Simulation summary

compound & symmetry & case & method & remark & result \\
\hline
an O vacancy with added N near the interface of amorphous Al2O3 on amorphous In3GaZn2O8 & - & 6.7 Å into the amorphous In3GaZn2O8 from interface 2 & HSE06 & one site in one model; this method missed its lab check & isotropic N-14 hyperfine coupling constant of the atom with the largest spin density, charge state +4 47.4 MHz \\
InGaZnO$_4$ (IGZO) & No. 10 & interstitial oxygen ($\mathrm{O_{i}}$), cation-ordered structure, total magnetic moment 0 μB for q = +2 and 1 μB for q = +1 & HISS & one vibration describes it poorly; from an extrapolated curve; such values missed their lab check & Huang–Rhys factor for lattice relaxation after the charge-state change +1 → +2, evaluated in charge state +2 58; Huang–Rhys factor for lattice relaxation after the charge-state change +2 → +1, evaluated in charge state +1 160 \\
alpha-alumina & No. 167 & zinc substitutional on aluminum ($\mathrm{Zn_{Al}}$), charge +1, spin 1, about C3 symmetry, nucleus: O with 3 Al at 1.85 to 1.96 Å and 1 Zn at 1.93 Å, 2.71 Å from the atom with the most spin, mean of 3 alike & DD-PBE0 on HSE06 geometries & - & ¹⁷O Fermi contact term -10.1 MHz; anisotropic ¹⁷O hyperfine coupling constant b (A∥ = a + 2b) -12.3 MHz; ¹⁷O nuclear quadrupole coupling e²Qq/h -4.09 MHz; N↑ − N↓ in the atom's Voronoi cell 0.138 electrons \\
ZrReSi & No. 189 & geometry optimized at the r²SCAN level & HSE06 + Boltzmann transport with a constant relaxation time & the same calculation in r2SCAN missed its lab check on Hall coefficients for a constant mean free path; so anisotropic that a polycrystal's value can lie far from the mean & low-field ordinary Hall constant at 295 K for a field applied along the a direction (positive if hole-like) 10.7 ×10⁻¹⁰ m³/C; low-field ordinary Hall coefficient R$_H$ at 295 K for B ∥ c 23.7 ×10⁻¹⁰ m³/C; low-field ordinary Hall constant at 295 K, averaged over field directions (positive if hole-like) 15.1 ×10⁻¹⁰ m³/C \\
monoclinic HfO2 & P21/c & Ru on Hf's site, charge +1, spin 3/2, about C1 symmetry, nucleus: Ru with 6 O at 1.87 to 2.06 Å, part of the defect and with the most spin & HSE06 & not checked against measurements & ¹⁰¹Ru quadrupole coupling constant C$_Q$ 58.3 MHz; asymmetry parameter of the electric-field-gradient (EFG) tensor 0.03 \\
CF$_3$COOH on the 0.25 ML hcp-O (2×2) precovered Ru(0001) surface & - & intact molecule, surface coverage 0.99 nm^-2 & r2SCAN+rVV10 & - & surface preparation energy (distortion to the adsorption geometry) 0.07 eV; adsorbate distortion energy 0.21 eV; interaction energy of adsorbate and substrate frozen in their adsorbed geometries -1.59 eV; dispersion component of the adsorption energy from the nonlocal correlation functional -0.34 eV \\
HF$_2$⁻-induced Si–Si cleavage of SiH$_2$(OH)-Si(OH)$_3$ in water (cluster model for Si) & - & 3 additional explicit water molecules, 1 M etchant, associative mechanism & ωB97M-V/SMD//B3LYP-D4 & this method missed its lab check & electronic energy of the reactant complex relative to the isolated reactants -65.3 kJ mol⁻¹; electronic energy of the first transition state (Si–F bond formation with hydrogen transfer) with respect to the isolated reactants -17.0 kJ mol⁻¹; electronic energy of adduct IM1 with respect to the separated reactants -80.1 kJ mol⁻¹; E$_{el}$(TS2, Si–F forming) − E$_{el}$(separated reactants) -9.9 kJ mol⁻¹; ΔE$_{el}$(separated reactants → adduct IM2) -39.4 kJ mol⁻¹; electronic energy of the third transition state relative to the separated reactants (Si-Si breaks) -8.2 kJ/mol \\
isolated system of one neutral carbon atom and one neutral copper atom & - & lowest electronic state found, head-on collision, vs. center-of-mass energy & scalar-relativistic r2SCAN & not checked against measurements & distance of closest approach r$_0$ at E = 1000 eV 0.3472 angstrom; distance of closest approach r$_0$ at E = 3000 eV 0.2144 angstrom \\
isolated system of one neutral carbon atom and one neutral titanium atom & - & lowest electronic state found, classical scattering, repulsive part of the potential, vs. center-of-mass energy & scalar-relativistic CCSD(T) & not checked against measurements & diffusion cross section at 100 eV 1.90 Å²; diffusion cross section at 300 eV 1.10 Å²; diffusion cross section at 1000 eV 0.475 Å²; diffusion cross section at 3000 eV 0.188 Å² \\
gas-phase abstraction reaction of GeCl$_2$ with SiH$_3$ to give GeCl and SiH$_3$Cl & - & - & CCSD(T)//ωB97X-D3(BJ) & the same calculation in ωB97M-V missed its lab check on activation energies; its basis overbinds saddles with such heavy atoms, so the barrier is probably too low & enthalpy of the doublet transition state relative to the separated reactants at 298 K -31.4 kJ mol⁻¹ \\
tetragonal (P42/nmc) Hf0.5Zr0.5O2 with Si on 12.5% of the cation sites & - & stress-free, one quasi-random Hf14Zr14Si4O64 cell & r²SCAN & the same calculation in r2SCAN+rVV10 missed its lab check; the tetragonal cell is distorted, and is tetragonal only on average; the cell is held, and may deform if free & direction-averaged clamped-strain static permittivity 32.3; lowest principal clamped static permittivity ε^S 20.3; middle principal static relative permittivity at fixed strain 35.2; largest eigenvalue of the static dielectric tensor at fixed strain 41.4 \\
wurtzite GaN with Gd on 8.33% of the cation sites & - & (0001) film at -1% biaxial strain, one quasi-random Ga44Gd4N48 cell, uniform polarization reversal through the layered hexagonal structure & r²SCAN & not checked against measurements & polarization reversal barrier 542.6 meV per formula unit; reaction energy of polarization switching, E$_{final}$ − E$_{initial}$, without dopant rearrangement 0.5 meV per formula unit \\